DFT results

Ta-Ru compound TaRu₃ in C2/m, #12, neutral vacancy on the Ta sublattice, 32-atom supercell, Ta-rich conditions by PET-OMAD-S (machine-learned potential) => defect formation enthalpy ΔHf 4.55 eV
Cu₄F₄OSSe₂Sr₄ in I4mm, #107 by r2SCAN+D4 (remark: doubtful) => hole effective mass (harmonic mean over directions) 1.043 m_e
thallium nickelate(001) slab in Pnma, #62, film thickness 5.2 Å by HSE06 => conduction band minimum below the vacuum level 5.61 eV
As₂BIn₃Sb₂(010) slab in Cm, #8, film thickness 8.4 Å by HSE06 => ionization energy 5.07 eV
Sc-Ag-Ga compound Sc₂AgGa in P4/mmm, #123, substitutional Sn impurity at the Ga site, 1-in-8 replacement by PET-MAD-S 1.6 (machine-learned potential) => substitutional energy 0.23 eV
Ba-Sr compound Ba₂Sr₇, (101̄1)-oriented film, ~10 Å thick ({811} of the parent cubic lattice), outermost Sr replaced by Eu by HISS => theoretical VBM–CBM gap 0.00 eV
hafnium manganese vanadium nitride (Hf₆MnVN₂) in Amm2, #38 by HSE06 => net magnetization 0.63 Bohr magnetons per atom
Mg3N2 in P63/mmc by LDA (remark: doubtful: it includes the strain energy of another functional's geometry) => formation energy per atom -0.82 eV/atom [expt.: Mg3N2 (Ia-3): formation enthalpy = -115.2 kcal/mol (298 K)]